Calculated properties

DFT-HSE06 run on Ti5NiSb3 (P63/mcm), Zr substituting for Ti (8-fold site), 1 in 20 finished: substitution energy E_sub = 0.01 eV
DFT-HSE06 run on Ti2Ag (I4/mmm), Y on the Ti site, 1 in 18 finished: substitution energy E_sub = 0.79 eV
DFT-PBEsol run on LaAuS2 (C2/m), Hf on the La site, 1 in 9 finished: substitution energy E_sub = 2.04 eV
MS1 run on B-ditantalum pentoxide (C2/c), In on the Ta site, 1 in 8 (remark: doubtful: it includes the strain energy of another functional's geometry) finished: substitution energy E_sub = 8.21 eV
PET-OMat-S (machine-learned potential) run on Au9AgIn2 (P4/mmm), Pd on the Au site (site 2 of 4), 1 in 18 finished: substitution energy E_sub = -0.70 eV
MACE-MPA-0 (machine-learned potential) run on Ag5In3 (Cmmm), Au substituting for Ag (site 1 of 3), 1 in 20 finished: substitution energy E_sub = -0.22 eV
DFT-r2SCAN run on Sn2HfF8, Ga on the Sn site in a sheet, 1 in 8 finished: substitution energy E_sub = 1.01 eV
DFT-r2SCAN run on stannite CZGeS (I-42m), Sc on the Cu site, 1 in 8 finished: substitution energy E_sub = -0.96 eV